Calculated properties

PBEsol gives the As_Mn× defect in MnRu2As (P4/mmm) (supercell size: 32 atoms) a N(E) within ~0.4 eV of EF of 0.636 states/eV per atom, a spin polarization near the Fermi level of 43.81 %, a total spin moment per cell of 26.26 Bohr magnetons and a largest local spin magnetic moment μ_spin of 3.338 Bohr magnetons.
HSE06 predicts that the Cd_Au defect (4-fold site) in La2PdAu3Ge4 (C222) (1 out of 9) has a N(E) within ~0.4 eV of EF of 0.315 states/eV per atom.
HSE06 predicts that F substituting for N in MgTi4InN2 (P-6m2) (1 in 8) has a N(E) within ~0.4 eV of EF of 0.378 states/eV per atom.
rVV10 predicts that the Ga_Cd defect in Pt5CdP (P4/mmm) (1 out of 4) has a N(E) within ~0.4 eV of EF of 0.427 states/eV per atom.
PBEsol predicts that a neutral Sc interstitial in Sc8InS4 (I4/m) (26-atom cell) has a N(E) within ~0.4 eV of EF of 0.792 states/eV per atom.
r2SCAN+rVV10 gives YFeSi (P4/nmm) a N(E) within ~0.4 eV of EF of 0.776 states/eV per atom.
r2SCAN+SOC predicts that the Te_Sb defect (site 1 of 2) in ordered In0.75Ga0.25Sb (C2) (1 out of 12) has a N(E) within ~0.4 eV of EF of 0.391 states/eV per atom.
r2SCAN-L predicts that the Zr_Ti defect in Ti2NbSi2 (P4/mbm) (1 out of 12) has a N(E) within ~0.4 eV of EF of 0.521 states/eV per atom.
r²SCAN predicts that Ru5NiPt2 (C2/m) has a N(E) within ~0.4 eV of EF of 1.180 states/eV per atom and a mixing enthalpy with respect to C2/m Ru5Pt3 and C2/m Ru5Ni3 of 14.73 meV per atom.
r²SCAN predicts that Pt2AgIrCu4Al12 (Cm) has a N(E) within ~0.4 eV of EF of 0.179 states/eV per atom.
HSE06 predicts that the Sb_Sn defect (site 1 of 2) in Pd12AgSn3 (P4/mmm) (1 out of 6) has a N(E) within ~0.4 eV of EF of 0.437 states/eV per atom.
optB88-vdW gives the Bi_Sn defect in NbMoSn4 (I4/mcm) (1 out of 16) a N(E) within ~0.4 eV of EF of 0.603 states/eV per atom.